{"formula": "bare (010) β-Ga2O3", "case": "surface Ga atom (bonded to 3 O, and to O of the adsorbate; 0.1 Å below the adsorbate-free surface's top heavy atom) beside the adsorbed product of the step MoO2Cl2 → MoO2Cl* + Cl*, surface coverage 0.73 nm⁻²", "xc": "r²SCAN+rVV10", "remark": "the surface is metastable, as it has a lower form; the product may have lower forms", "min. Ga-O bond distance [Å]": 1.76, "max. Ga-O bond distance [Å]": 1.92, "length of the Ga-O bond to the adsorbed species [Å]": 1.89}
{"formula": "amorphous InGaZnO4 bearing 6.9 OH groups per square nanometer", "case": "surface Ga atom (bonded to 4 O, and to C of the adsorbate; 0.9 Å below the adsorbate-free surface's top heavy atom) beside intact adsorbed InCp, surface coverage 0.86 nm⁻²", "xc": "r²SCAN+rVV10", "remark": "one small patch, and a learned potential made the glass; the surface is metastable, as it has a lower form; partly dissociated, with a bond stretched by over 18%", "min. Ga-O bond distance [Å]": 1.89, "max. Ga-O bond distance [Å]": 1.98, "length of the Ga-C bond to the adsorbed species [Å]": 2.22}